bare W(110) versus amorphous SiO2 with 4.1 OH per nm², initial uptake of (cyclopentadienyl)tris(dimethylamido)hafnium after the inhibitor benzaldehyde (100 Pa; a layer with a one-molecule gap in each cell wherever it stays), precursor at 10 Pa by transition-state theory on rev-vdW-DF2//r2SCAN+rVV10 (no better than guessing on published processes) (remark: this method missed its lab check on sticking probabilities; first steps on ideal surfaces, not a film's selectivity; one patch of a glass that a learned potential made; the slab has a lower form; this approach missed its lab check on selectivity; uptake on W(110) may be too high) → log10[uptake rate on W(110) / uptake rate on SiO2] at 150 °C 0.0, log10[uptake rate on W(110) / uptake rate on SiO2] at 250 °C 0.0, log10[uptake rate on W(110) / uptake rate on SiO2] at 350 °C 0.0